Simulation summary

Compound & Symmetry & System & Theory & Average volume per atom [Å^3/atom] \\
\hline
Pb$_{2}$HgS$_{2}$Cl$_{2}$ & C2/m & +2% (001) biaxial strain & r²SCAN & 30.6 \\
MgZn$_{6}$Se$_{5}$Te$_{2}$ & R3m & -1.6% (0001) biaxial strain & PET-OMAD-S (machine-learned potential) & 24.0 \\
Ta$_{3}$Zr$_{2}$Fe$_{2}$ & C2/m & -1.2% (001) biaxial strain & HSE & 17.2 \\
Hf2Te & C2/m & +3% biaxial strain in the (001) plane & HSE & 25.0 \\